First-principles data

Compound & Symmetry & Case & Method & Remark & Result \\
\hline
Ba2MgSn6 & P-3m1 & (10-10) surface, 6.0 Å film & r2SCAN+rVV10+SOC & doubtful: it includes the strain energy of another functional's geometry & γ$_{surf}$ 0.55 J/m^2 \\
B2 Rh5 Sc2 Zn1 & P4/mbm, no. 127 & substitutional selenium impurity at the boron site, 1 out of 8 & r2SCAN & - & lattice constant a 9.251 angstrom; unit-cell edge length c 3.139 angstrom; doped-site bond distance d$_{avg}$, averaged over the 6 nearest neighbours 2.370 angstrom; relative change in volume per atom 2.744 % \\
La2 O1 Y2 & P4/mmm, no. 123 & neutral oxygen vacancy, 30-atom supercell, referenced to the pure elements & MACE-MPA-0 (machine-learned potential) & - & ΔE$_f$ 6.24 eV \\
Al1 Bi1 O4 & Cmmm, no. 65 & - & HISS & doubtful & theoretical widest band gap in the vicinity of the Fermi level 2.373 eV \\